| formula | space group | functional | result |
|---|---|---|---|
| CsTlCo2Br8 | P-1 | r2SCAN+U+rVV10 shifted to the HSE06 gap | long-wavelength index of refraction 2.14; electronic contribution to the dielectric constant 4.60; optical constant n at 589 nm 2.20; long-wavelength birefringence 0.056; refractive-index anisotropy at 589 nm 0.350; energy at which direct absorption first reaches 1 per micrometre 1.71 eV |
| C₁₀H₁₀Br₂N₂O₃ | P1̄ | r2SCAN+rVV10 | average Bader volume per C atom 8.0 Å3; average Bader volume per H atom 6.0 Å3; average Bader volume per O atom 16.8 Å3; average Bader volume per N atom 12.2 Å3; average Bader volume per Br atom 35.7 Å3 |
| O₄SmTa | C2/c | r²SCAN | hole effective mass at 5° from the normal to the ab plane 1.1 m0; hole effective mass at 5° from the a axis 3.0 m0; b-axis hole effective mass 6.0 m0 |
| Ba₂Se₅Te | Cm | HSE06 | computed smallest direct band-gap energy Eg,dir 1.06 eV; computed band gap including spin-orbit coupling 0.99 eV; computed minimum direct band gap with spin-orbit coupling 1.05 eV |
| CrCs₂Cu₂Te₄ | C2/m | HSE06 | computed Eg 0.0 eV |
| Al₉LaPt₂ | I4₁/amd | r²SCAN | computed Eg 0.0 eV |
| In₂Ni₂PtSc₅ | P4/mbm | r²SCAN | Sc 3d PDOS at EF (states/eV/Sc atom) 0.76; Ni 3d PDOS at EF (states/eV/Ni atom) 0.21; Pt 5d PDOS at EF (states/eV/Pt atom) 0.10; In 5s PDOS at EF (states/eV/In atom) 0.036; In 5p PDOS at EF (states/eV/In atom) 0.33 |
| Ba3CeCr2O9 | C2 | r2SCAN+U | CBM effective mass 24.00 m0 |
| CaAg4Al8 | I4/mmm | r²SCAN | imaginary part of the interband dielectric function at 3 eV 16; imaginary part of the interband dielectric function at 5 eV 3.4 |
| Ga₃La₂Si | Fmmm | r²SCAN | electronic DOS at the Fermi energy 0.37 per eV per atom |
| Br₄RbTl₂ | P2/m | HSE06 | largest sphere-integrated Tl moment magnitude 0.25 Bohr magnetons |
| Y2Cr2C3 | C2/m | r²SCAN | C46 19.3 GPa |
| NiP₂S₆ | C2 | r2SCAN+rVV10 | C11 105 GPa; C12 26.8 GPa; C13 4.5 GPa; C22 105 GPa; C23 5.0 GPa; C33 35.1 GPa |
| CaMg₃Zn₃ | P6₃/m | r²SCAN | Mg NQCC (absolute value) 1.48 MHz; highest nuclear quadrupole resonance frequency of magnesium 0.426 MHz; principal component of the electric field gradient at the zinc site 4.97 ×10²¹ V/m²; EFG asymmetry (Zn) 0.64; Zn NQCC (absolute value) 14.6 MHz; highest nuclear quadrupole resonance frequency of zinc 4.11 MHz |
| AsPo₃Si | R3̄ | r2SCAN+rVV10 | solar energy absorption of an opaque layer 41 %; daylight transmittance of a 10 nm film 14 %; width of the photon-energy range with hyperbolic dispersion 0.00 eV; absorptive part ε2 of the interband dielectric function averaged from 800 to 2500 nm 24 |
| Cs₂HfO₁₂W₃ | C2 | r2SCAN with spin–orbit coupling | valence-band spin splitting Δv 6 meV; spin-splitting parameter α of the valence band 0.07 eV Å; spin-splitting energy ΔE (CB) 180 meV |